First-principles data

formula & space group & case & functional & remark & result \\
\hline
Ni$_{3}$Al intermetallic & Pm-3m, no. 221 & F hopping between interstitial positions, F surrounded by 2 Al and 4 Ni at the rate-determining saddle point for three-dimensional diffusion & r²SCAN & run without spin, though r2SCAN would give the crystal moments & energy ħω of the lower of the two F modes transverse to the diffusion path (frozen lattice) 37 meV; upper local-mode energy ħω_⊥ of fluorine transverse to the path (frozen host) 37 meV \\
amorphous indium gallium zinc oxide with an atomic ratio of In:Ga:Zn = 2:2:1 & - & Ga atom (bonded to 4 O at 1.82 to 1.87 Å), quenched structure 3, no defects & HSE06 on r2SCAN geometries & such values missed their lab check; a learned potential made the glass & C_Q(⁷¹Ga) -12.9 MHz \\
vitreous HfAl$_{2}$O$_{5}$ & - & reaction Al-O + NH3 → Al-NH2 + H-O of one molecule with one Al-O bond, one bond chosen as representative, 1.85 Å long, coordination 5 O at the attacked Al and 3 Al at the leaving O, angles to the bond at that O 100° and 131° & r2SCAN+rVV10 & not checked against measurements; a learned potential made the glass; other bonds change too; the search is unsure in glasses with a metal & energy of the pre-reaction complex relative to the gas-phase molecule and the bare glass 0.73 eV \\
a-Si:H with 10 at.% H (H$_{12}$Si$_{108}$ model) & - & reaction Si-H + H2 → Si-H + H2 of one molecule with one Si-H bond, cleaving one typical 1.5 Å bond, attacked Si center with r_Si–H = 1.50 Å and r_Si–Si = 2.38/2.39/2.41 Å, leaving H coordinated by 1 Si & rev-vdW-DF2 on r2SCAN+rVV10 geometries & the same calculation in r2SCAN+rVV10 missed its lab check on reaction energies; a learned potential made the glass; some cells of the glass have a lower form; an exchange, so it measures only a rearrangement of the glass & ΔE$_{rxn}$ (vs. free molecule + empty glass, by-product removed to the gas phase, negative = favourable) 0.00 eV \\
fragmentation of gaseous La(NH$_{2}$)$_{2}$ into La(NH$_{2}$) and NH$_{2}$⁻ upon electron capture & - & - & B2GP-PLYP-D3(BJ)//ωB97X-D3(BJ) & not checked against measurements & 0 K thermochemical threshold energy 3.17 eV \\
C-doped Rh(100) (one substitutional dopant, site 1.8 Å below the surface) & - & C shifts off the site during geometry optimization & BEEF-vdW on rescaled rev-vdW-DF2 geometries & the same calculation in rev-vdW-DF2 missed its lab check on pure metals & energy cost of replacing one rhodium atom by carbon, relative to gaseous CH$_{4}$ less 2 H$_{2}$ and to solid rhodium 2.15 eV; segregation energy ΔE$_{seg}$ referenced to a like site 3.7 Å beneath the surface (negative values favour this site) -1.41 eV \\
alpha-Si$_{3}$N$_{4}$ & - & C atom occupying a Si lattice site, at the 6c position, 4 × N at ⟨d⟩ = 1.74 Å & r2SCAN with HSE06 band edges & - & ZPL for capture of a valence-band hole (initial charge state -1) 4.40 eV; lattice relaxation energy for hole capture by the -1 charge state 1.10 eV; average phonon energy for hole capture in charge state -1 74 meV; HR factor S, lower limit (h⁺ capture, charge state -1) 14.9; classical activation barrier to radiationless hole capture at a centre of charge -1 2.48 eV; emission FWHM at 300 K for hole capture in charge state -1 0.71 eV \\
wurtzite-phase AlN (0001) layer between two grounded C-terminated TiC (111) contacts & - & 8-cation-layer monodomain film, abrupt interfaces, NaCl-type TiC strained to match & r2SCAN+rVV10 & this method missed its lab check; includes any change in the interface's bonding & Φ$_{n}$(P away from electrode) − Φ$_{n}$(P toward electrode) -2.71 eV; change in electron Schottky barrier height on polarization reversal, scaled to a thick film (P away from minus toward the electrode) -2.48 eV; λ$_{eff}$ -0.081 Å \\
gas-phase reaction Ru(CO)4(N2) → Ru(CO)3(N2) + CO & - & - & ωB97M-V//PBE0-D3(BJ) & this method missed its lab check & bond dissociation enthalpy (BDE) at 298 K 108.1 kJ/mol; reaction Gibbs energy, Δ$_{r}$G, at T = 298 K and p = 1 bar 60 kJ/mol; reaction Gibbs energy, Δ$_{r}$G, at T = 500 K and p = 1 bar 26 kJ/mol; reaction Gibbs energy, Δ$_{r}$G, at T = 700 K and p = 1 bar -7 kJ/mol \\
SiClN(C(CH$_{3}$)(NCH$_{3}$))(CH$_{3}$)* → SiN(C(CH$_{3}$)(NCH$_{3}$))(CH$_{3}$)* + Cl* on Si-terminated RhSi(011) (MnP-type, b < a < c) & - & - & harmonic transition-state theory on RPBE//rev-vdW-DF2 & the saddle has no imaginary mode on a rigid slab & lg(k$_{fwd}$/s⁻¹) at 200 °C 9.9; lg(k$_{fwd}$/s⁻¹) at 300 °C 10.4; lg(k$_{fwd}$/s⁻¹) at 400 °C 10.7; log10(k$_{rev}$/s⁻¹) at 300 °C, per site at unit coverages 6.4 \\
free-standing fluorite (Fm-3m) CeO$_{2}$(110) slab with 3 cation layers & - & zero adsorbate coverage & HSE06 on r2SCAN+rVV10 geometries & not checked against measurements; the k-mesh can miss a band edge & electron affinity from the bulk CBM, averaged over both surfaces 2.42 eV \\
gaseous Ir(thf) & - & name: (tetrahydrofuran)iridium & ωB97M-V//ωB97X-D3(BJ) & not checked against measurements; a ground state's spin is unsure & adiabatic IE with rearrangement upon ionization 5.32 eV \\
Y-doped polar orthorhombic Hf$_{0.5}$Zr$_{0.5}$O$_{2}$ (Pca2₁) with Y on 6.25% of cation sites and charge-compensating vacancies on 1.56% of O sites & - & (111) film, ε$_{xx}$ = ε$_{yy}$ = -3%, single SQS cell (Hf$_{15}$Zr$_{15}$Y$_{2}$O$_{63}$) & r2SCAN+rVV10 & not checked against measurements & mean static dielectric constant at fixed strain 22.8; κ along the surface normal of the film (static, fixed strain) 23.5; average high-frequency dielectric constant ε$_{∞}$ 4.83; clamped static relative permittivity along a (long axis) 18.9; clamped static relative permittivity along b 22.7; ε$_{c}$ at fixed strain (static, polar axis) 26.6 \\
bare Si(001)-2×1 & - & band of the rock of AsH2 bonded to Ge (one mode per cell) at the reacting site after the step AsH3(g) → AsH2* + H* (at neighbouring atoms of two dimers in one row (bare Ge and bare Ge)), 2.4 nm² surface cell & GGA-PBEsol & not checked against measurements; the product may have lower forms; rough, from few k-points & integrated IR absorption intensity per cell, summed over both in-plane polarisations 34 km/mol \\
metal-insulator-metal structure with W(110) electrodes and an amorphous Al$_{2}$O$_{3}$ dielectric & - & Al atom (bonded to 3 O at 1.80 to 1.91 Å, 1 W at 2.65 Å and 1 Al at 2.81 Å; 2.4 Å into the amorphous Al2O3 from the electrode's outer plane) in a stack & r2SCAN ΔSCF & atoms' shifts narrowly missed their lab check; one small model of the interface; the stack has a lower, rebuilt form; the shift's zero is unsure by a few tenths of an eV; the frozen core made Al's shifts 12% off in test molecules & Al 2p core-electron binding energy shift (ΔCEBE), zeroed at the mean for amorphous Al$_{2}$O$_{3}$ lying 3 to 5.5 Å from the metal -1.91 eV \\
Si atom adsorbed on Mo(110) at a SiCl precoverage of 7.1 nm⁻² & - & supercell area of 1.12 nm² & rev-vdW-DF2 & this method missed its lab check on clean surfaces & ΔE$_{form}$ (ref. SiH$_{4}$(g) and H$_{2}$(g)) 0.05 eV; change in adsorbate binding energy from the clean surface (positive = weakened, negative = strengthened) 1.20 eV \\
bond scission of adsorbed Ti(CH$_{3}$)$_{2}$ that gives Ti(CH$_{3}$)* and CH$_{3}$* on the Al-terminated (110) surface of Al$_{3}$Ti & - & - & harmonic transition-state theory on r2SCAN+rVV10//rev-vdW-DF2 & the same calculation in rev-vdW-DF2 missed its lab check on barriers & lg(k$_{fwd}$/s⁻¹) at 200 °C 3.2; lg(k$_{fwd}$/s⁻¹) at 300 °C 5.0; lg(k$_{fwd}$/s⁻¹) at 400 °C 6.2; log10(k$_{rev}$/s⁻¹) at 300 °C, per site at unit coverages 9.4 \\
H_i in a-Ga$_{2}$O$_{3}$ & - & realization no. 6 of the 180-atom cell & HSE & a learned potential made the glass; the activation energy is too high, to judge by measurements & E$_{m}$ (long-range, from the deepest site), q = +1 1.66 eV \\
OH-terminated amorphous HfO$_{2}$ (6.7 OH nm⁻²) & - & reaction [C6H5N]H* + Hf(NEtMe)4 → [C6H5N]Hf(NEtMe)3* + HNEtMe (Hf(NEtMe)4 = tetrakis(ethylmethylamido)hafnium) at a full inhibitor layer of aniline (bound by aniline + OH* → C6H6N* + H2O; 4.2 per nm²), lateral cell area 1.19 nm², under 10 Pa of gas & transition-state theory on optB88-vdW//r2SCAN+rVV10 & not checked against measurements; a higher saddle may lie on the way; an unconfirmed saddle; crowded by its periodic images; one patch of a glass that a learned potential made; with estimated vibrations & log10 of the first-order rate constant for reaction of the adsorbed species, in s⁻¹, at 250 °C -12.7 \\
gaseous IrI(CO) & - & name: carbonyliodoiridium & binary-encounter-Bethe (BEB) theory on Hartree-Fock orbitals with an ωB97M-V threshold & not checked against measurements; Hartree-Fock's electronic state may differ from DFT's; a ground state's spin is unsure & total electron-impact ionization cross section at 70 eV 13.4 Å²; total electron-impact ionization cross section at 100 eV 12.8 Å²; total electron-impact ionization cross section at 200 eV 10.0 Å²; total electron-impact ionization cross section at 500 eV 5.88 Å²; total electron-impact ionization cross section at 1000 eV 3.57 Å² \\
bare RuAl(110) surface & - & surface Ru atom (bonded to 6 Al and 4 Ru, and to Cl of the adsorbate; level with the adsorbate-free surface's top heavy atom; one of 3 alike) beside reacted WCl6 (split into Cl4W (on Al and Ru) and 2 × Cl (on Al and Ru)), θ = 1.00 nm⁻² & r2SCAN+rVV10 & other products may be lower & shortest Ru-Al bond distance 2.52 Å; largest bonded Ru–Al distance 2.68 Å; shortest Ru-Ru bond distance 2.89 Å; upper end of the Ru–Ru bond-length range 3.12 Å; distance from surface Ru to the bonded Cl atom of the adsorbate 2.47 Å \\
theta-Al$_{2}$Cu & - & Y atom occupying an Al lattice site & GGA-PBEsol & not checked against measurements & ΔE$_{f}$ at a hydrostatic volume change ΔV/V$_{0}$ = -1.5% 135 meV; ΔE$_{f}$ at a hydrostatic volume change ΔV/V$_{0}$ = +1.5% -130 meV; change in defect formation energy at -2% biaxial strain in the (001) plane 56 meV; change in defect formation energy at +2% biaxial strain in the (001) plane -15 meV; ΔE^f (σ ∥ [100], ε = -1%) 4 meV; ΔE^f (σ ∥ [100], ε = +1%) -1 meV \\
aluminum substituted for silicon at the (011) twin boundary in MnP-structured NiSi & - & solute concentration per unit boundary area: 3.01 nm⁻² & r²SCAN & the solute's site lies off the boundary plane & minimum Al-Ni distance 2.38 Å; minimum Al-Si distance 2.64 Å; Bader charge of the Al solute 1.97 e; GB expansion along the plane normal, referenced to the clean GB 0.04 Å \\
Ge-I & - & substitutional W atom, lowest-energy structure taken separately for each charge & r²SCAN & the spin is unsure; one charge would lose its carrier to a band & charge-state transition level (0/-1) referenced to the VBM 0.53 eV; rate of change with pressure of E$_{T}$ − E$_{V}$ for the (0/-1) level -4 meV/GPa; pressure derivative of the (0/-1) level depth below the conduction-band minimum 51 meV/GPa \\